Simulation summary

formula; symmetry; case; theory; remark; result
amorphous In-Ga-Zn oxide (In:Ga:Zn = 1:1:4); -; "In atom (bonded to 4 O; 4.00 Å from the defect) at interstitial H (charge -1; as H on metal; nearest metals Zn at 1.6 Å, Zn at 1.7 Å, Ga at 3.0 Å, Ga at 3.1 Å and Zn at 3.6 Å)"; r²SCAN; "not checked against measurements; a learned potential made the glass; usually not the lowest form at this charge; without the cell's charged background, about 0.2 eV higher per unit of positive charge; with the core hole its sign may differ"; "initial-state In 1s core-level binding energy shift relative to the In average in the defect-free film 0.14 eV; initial-state indium 1s core-electron binding energy minus that of the same atom without the defect 0.09 eV"
α-cristobalite SiO2(101) with 4.9 single silanols per nm²; -; "band of the O-H stretch of weakly hydrogen-bonded OH bonded to Si (the lower in wavenumber of 2 such; 2 modes per cell) at the reacting site before the step O-H* + SiMe3(NC4H8) → O-SiMe2(NC4H8)* + CH4, 1.6 nm² cell"; r2SCAN+rVV10; not checked against measurements; infrared intensity per cell for polarization perpendicular to the surface 35 km/mol
aqueous-phase scission of the germanium–silicon bond in Ge(OH)F2-SiH3 (a molecular model for SiGe) by the HF2⁻ ion; -; associative alternative to the lowest reaction path identified, at 1 M etchant with 3 more explicit waters; LC-ωPBE-D3(BJ)/SMD//B3LYP-D4; "this method missed its lab check; rough, as a constrained structure stands in for a saddle; ωB97M-V's barriers for Ge and SiGe are far above those from measured etch rates"; overall free-energy barrier ΔG‡ (25 °C, largest climb from the reactants or any earlier minimum) 175.0 kJ mol⁻¹
gas-phase reaction WOF4 + SiH3N(CH3)2 → WO(N(CH3)2)F3 + SiH3F; -; -; PW6B95-D3(BJ)//ωB97X-D3(BJ); not checked against measurements; H(products) − H(reactants) at 298 K -58.2 kJ mol⁻¹
zinc-blende GaP; -; zirconium on the gallium site, ground-state configuration in each charge state; DD-r2SCAN; not checked against measurements; "lowest eigenvalue of the elastic dipole tensor in charge state 0 (positive for lattice expansion) 6.0 eV; P2 (q = 0), elastic dipole tensor eigenvalue with P1 ≤ P2 ≤ P3 (positive for expansion) 7.2 eV; highest principal component of the elastic dipole tensor, P_max (charge state 0, positive for expansion of the host) 9.2 eV"
aniline adsorbed on fluorinated monoclinic ZrO2(001), with 7.5 bridging F per nm²; -; molecularly adsorbed at 0.93 per nm²; RPBE-D3//r2SCAN+rVV10; not checked against measurements; energy of adsorption, negative when adsorption is favorable -1.31 eV
SiO2 on the polar faces of GaN; -; "N atom (bonded to 3 Ga at 1.83 to 1.84 Å; 0.0 Å from the defect's centre; 1.0 Å into the GaN from the interface at the N face (000-1) of GaN) at an N dangling bond (backed by three Ga) (charge -1; 1.0 Å into the GaN from the interface at the N face (000-1) of GaN) in a stack"; PBEsol ΔSCF on HSE06 geometries; "atoms' shifts narrowly missed their lab check; one small model of the interface"; "EB(N 1s) − ⟨EB⟩(N 1s inside defect-free GaN) -1.93 eV; initial-state component of the N 1s binding-energy shift, referenced to the average peak position inside the pristine GaN -2.08 eV; screening contribution to the N 1s core-level shift, referenced to the average inside the GaN without the defect 0.15 eV"
hydroxylated (0001) surface of wurtzite ZnO with 5.6 bridging OH groups per nm²; -; "surface O atom (bonded to H and Zn; accepting an H bond from O; 0.7 Å above the adsorbate-free surface's top heavy atom) beside intact adsorbed H2S, adsorption density 0.92 nm⁻²"; PBEsol ΔSCF on r2SCAN+rVV10 geometries; "its lab check passed, but had no case like this; the slab has an unscreened polarization field; the slab's own field lowers the top's lines by roughly 0.2 eV against the substrate's; at best metastable, as a reacted form is lower; a bond of the surface opens"; "O 1s BE (vs. E_vac of the adsorbate-free surface, one-point calibration to experiment) 533.92 eV; O 1s BE shift from the substrate signal 0.40 eV"
gallium zinc oxide (amorphous, 5 Ga per 1 Zn); -; Ga atom (bonded to 5 O at 1.87 to 2.07 Å), sample 5, generated by quenching, no defect introduced; r2SCAN with semicore states; "such values missed their lab check; a learned potential made the glass"; ⁷¹Ga quadrupolar coupling constant C_Q -12.2 MHz
hexagonal SiC; #186; P_Si at the Si core of the basal-plane 90° Shockley partial dislocation, 4H polytype, Burgers vector 1/3⟨1-100⟩, line along ⟨11-20⟩, glide plane (0001), core structure: glide set, with the single-period reconstruction, one defect per 12.3 Å of line; r²SCAN; -; "nearest-neighbor distance of P at the dislocation core, charge state +1 1.80 Å; q_Löwdin(P) at the dislocation core, defect charge q = +1 0.90 e; distance of the lowest-energy site from the dislocation core centre, charge state +1 1.3 Å; ΔV/V (Voronoi) of its most favorable site in the clean core (q = +1) 10.5 %"
Pt deposition on the (111) face of Pt via thermal ALD half-cycles of Pt(acac)2 and N2O; -; doses: 10 Pa for 2 s then 100 Pa for 10 s, with 5 s purges, acac: acetylacetonate; a mean-field microkinetic model on optB88-vdW//rev-vdW-DF2 (worse than guessing on published processes); "this model missed its lab check; the model has no sink for the precursor's carbon, so any that stays limits growth; no sign that the precursor is stable"; ALD window upper limit (scan range 50–400 °C) 350 °C
indium gallium oxide (amorphous, 2 In per 1 Ga); -; O atom (bonded to 2 In and 1 Ga at 1.87 to 2.19 Å), sample 5, generated by quenching, no defect introduced; r2SCAN with semicore states; "such values missed their lab check; a learned potential made the glass"; ¹⁷O QCC (C_Q) 4.45 MHz
Al(CH3)2 on Al-terminated RuAl(100) with 14.9 F atoms per nm² preadsorbed; -; surface cell area 1.07 nm²; rev-vdW-DF2; "this method missed its lab check on clean surfaces; the surface itself rearranges; it binds differently on the clean surface"; E_ads − E_ads(clean surface), positive if weaker -1.88 eV
β-Si3N4; P63/m; Se on N's site, 2c (on the threefold axis) N site, charge -1, no free-carrier scattering, 1e20 defects/cm³, averaged over directions; HSE06 (partly with r2SCAN force constants) + T-matrix and Boltzmann transport; "the same calculation in r2SCAN missed its lab check on dopants that give free carriers; the defect's scattering is probably a little low; may not be converged in the phonon mesh; this method makes the pure crystal's conductivity far too high"; "lattice contribution to the thermal conductivity at 200 K 103 W/m-K; lattice contribution to the thermal conductivity at 400 K 59.2 W/m-K; lattice contribution to the thermal conductivity at 600 K 43.7 W/m-K"
two H trapped at one O vacancy in amorphous In–Ga–O with an In:Ga cation ratio of 1:5; -; average over sites; HSE06 (relaxed in HSE06); "a learned potential made the glass; not checked against measurements; the RPA puts such levels lower in energy"; "(2+/0) charge transition level below the CBM -0.04 eV; (+2/0) charge transition level below the conduction band minimum, after any downhill hop in each charge state -0.03 eV"
indium gallium oxide (amorphous, 3 In per 1 Ga); -; "In atom (bonded to 5 O; to 6 O without the defect; 2.67 Å from the defect) at an O vacancy (charge +2; the missing O was bonded to 3 In and 1 Ga; nearest metals Ga at 2.0 Å, In at 2.3 Å, In at 2.7 Å, In at 2.8 Å and In at 3.1 Å)"; r²SCAN; "not checked against measurements; a learned potential made the glass; without the cell's charged background, about 0.2 eV higher per unit of positive charge; with the core hole its sign may differ"; "initial-state In 1s core-level binding energy shift relative to the In average in the defect-free film 0.61 eV; initial-state indium 1s core-electron binding energy minus that of the same atom without the defect 0.41 eV"